Simulation summary

MS1 predicts that a neutral Na interstitial (Na(i)) in monoclinic K2NaInAs2 (space group C2/c, No. 15) (24-atom cell, from the pure elements) (remark: doubtful: it includes the strain energy of another functional's geometry) has a defect formation energy of 1.26 eV.